Simulation summary

## hydroxylated (101) face of α-cristobalite SiO2 with 4.9 OH nm⁻² present as single silanols, band of the Hf-O stretch of OH bonded to Hf (mixed with the bend of OH bonded to Hf; the 3rd highest in wavenumber of 3 such; 2 modes per cell) at the reacting site before the step Hf-O-H* + SiCl4 → Hf-O-SiCl3* + HCl (earlier: HfCl4 binds at O-H and loses Cl as HCl, then H2O replaces the grafted group's Cl with OH, releasing HCl (three times)), lateral cell size 1.6 nm²
rev-vdW-DF2 results
remark: not checked against measurements
infrared band strength per cell for out-of-plane polarisation: 6.2 km/mol

## β-Si3N4(0001) covered with NH2 (6.0 nm⁻²) and NH (6.0 nm⁻²), band of the twist of NH2 bonded to two Si (mixed with the Mo-N stretch of N bonded to Mo and Si; one mode per cell) at the reacting site before the step N-MoF5* + NH3 → N-MoF4(NH2)* + HF (earlier: MoF6 binds at N-H and loses F as HF; one surface proton had also moved), lateral cell size 1.5 nm²
DFT (PBEsol) results
remark: not checked against measurements; rough, from few k-points
infrared band strength per cell, summed over the two in-plane axes: 160 km/mol

## unpassivated Si(100) reconstructed into asymmetric dimers with p(2×2) periodicity, band of the bend of CH bonded to two C and Hf (mixed with the C-C stretch of CH bonded to two C and Hf; the 4th highest in wavenumber of 6 such; 2 modes per cell) at the reacting site after the step HfCp(NMe2)3 → Hf(C5H5)(NMe2)2* + NMe2*, lateral cell size 1.2 nm²
DFT (PBEsol) results
remark: not checked against measurements; the product may have lower forms; rough, from few k-points
infrared band strength per cell, summed over the two in-plane axes: 29 km/mol